First-principles data

formula, symmetry, case, method, remark, result
Hg2WO4, C2/c, (010) surface, the study of adsorption in HSE06+D4 (starting from r2SCAN's structures), at this coverage, adsorption energy of OH by HSE06+D4 1.86 eV
(110)-oriented FeCrTeO6 surface, "P4_2nm, #102", -, the study of adsorption in HSE06+D4 (starting from r2SCAN's structures), -, adsorption energy of OH by HSE06+D4 0.26 eV
(001)-oriented indium niobate surface, "C2/m, #12", -, the study of adsorption in HSE06+D4 (starting from r2SCAN's structures), -, adsorption energy of OH by HSE06+D4 2.20 eV
Pr2VO4(AsO4), "I-4m2, #119", (100) facet, the study of adsorption in HSE06+D4 (starting from r2SCAN's structures), -, adsorption energy of OH by HSE06+D4 2.11 eV
(100)-oriented ScGaO3 surface, "C2/m, #12", slab: large, the study of adsorption in HSE06+D4 (starting from r2SCAN's structures), -, adsorption energy of OH by HSE06+D4 2.17 eV
(100)-oriented zircon-type bismuth vanadate surface, -, -, the study of adsorption in HSE06+D4 (starting from r2SCAN's structures), -, adsorption energy of OH by HSE06+D4 2.46 eV
Na3AgO2, Ibam, (121) surface, the study of adsorption in HSE06+D4 (starting from r2SCAN's structures), -, adsorption energy of OH by HSE06+D4 0.30 eV
LiU3O8, Amm2, (010) surface, the study of adsorption in HSE06+D4 (starting from r2SCAN's structures), -, adsorption energy of OH by HSE06+D4 -0.40 eV
(110)-oriented BaSrZnWO6 surface, "F-43m, #216", -, the study of adsorption in HSE06+D4 (starting from r2SCAN's structures), -, adsorption energy of OH by HSE06+D4 0.65 eV
Sr2Fe2O5, Fmmm, "(012) surface, slab: large", the study of adsorption in HSE06+D4 (starting from r2SCAN's structures), -, adsorption energy of OH by HSE06+D4 0.07 eV
Al2Mo3O12, Pbcn, (100) surface, the study of adsorption in HSE06+D4 (starting from r2SCAN's structures), -, adsorption energy of OH by HSE06+D4 2.24 eV
(121)-oriented orthorhombic lanthanum chromite surface, -, -, the study of adsorption in HSE06+D4 (starting from r2SCAN's structures), -, adsorption energy of OH by HSE06+D4 -0.33 eV
Ti3GeC2, P63/mmc, (10-10) surface, the study of adsorption in HSE06+D4 (starting from r2SCAN's structures), -, adsorption energy of OH by HSE06+D4 -1.21 eV; adsorption energy of Cl by HSE06+D4 -1.85 eV; adsorption energy of Cl less that of OH by HSE06+D4 -0.63 eV
(100)-oriented La2NiO4 surface, "Cmce, #64", -, the study of adsorption in HSE06+D4 (starting from r2SCAN's structures), -, adsorption energy of OH by HSE06+D4 0.06 eV
(101)-oriented LaSnO surface, "P4/nmm, #129", slab: large, the study of adsorption in HSE06+D4 (starting from r2SCAN+rVV10's structures), -, adsorption energy of OH by HSE06+D4 -0.75 eV
(010)-oriented vanadium monoxide surface, "Pmmn, #59", -, the study of adsorption in HSE06+D4 (starting from r2SCAN's structures), -, adsorption energy of OH by HSE06+D4 -1.13 eV
alumotantite (aluminum tantalate), -, "(010) facet, slab: large", the study of adsorption in HSE06+D4 (starting from r2SCAN's structures), -, adsorption energy of OH by HSE06+D4 1.63 eV
(0001)-oriented Pt3Se4 surface, "R-3m, #166", -, the study of adsorption in HSE06+D4 (starting from r2SCAN+rVV10's structures), -, adsorption energy of OH by HSE06+D4 1.01 eV; adsorption energy of O by HSE06+D4 2.29 eV; adsorption energy of O less that of OH by HSE06+D4 1.27 eV
(11-21)-oriented Ti2Ge surface, "P-62m, #189", -, the study of adsorption in HSE06+D4 (starting from r2SCAN's structures), -, adsorption energy of OH by HSE06+D4 -3.09 eV; adsorption energy of Cl by HSE06+D4 -3.40 eV; adsorption energy of Cl less that of OH by HSE06+D4 -0.31 eV
(101)-oriented Cu3SiS4 surface, "I-42m, #121", -, the study of adsorption in HSE06+D4 (starting from r2SCAN's structures), -, adsorption energy of OH by HSE06+D4 0.39 eV; adsorption energy of O by HSE06+D4 0.90 eV; adsorption energy of O less that of OH by HSE06+D4 0.50 eV
Cs2GeTe3O12, R-3m, "(01-12) surface, slab: large", the study of adsorption in HSE06+D4 (starting from r2SCAN's structures), -, adsorption energy of OH by HSE06+D4 0.555 eV
(0001)-oriented NiGeO3 surface, "R-3, #148", -, the study of adsorption in HSE06+D4 (starting from r2SCAN's structures), -, adsorption energy of OH by HSE06+D4 1.31 eV
Cu6MoO8, Pm-3, (111) surface, the study of adsorption in HSE06+D4 (starting from r2SCAN's structures), -, adsorption energy of OH by HSE06+D4 0.20 eV
(171)-oriented Zr2CuGe4 surface, "Cmcm, #63", -, the study of adsorption in HSE06+D4 (starting from r2SCAN's structures), -, adsorption energy of OH by HSE06+D4 -1.387 eV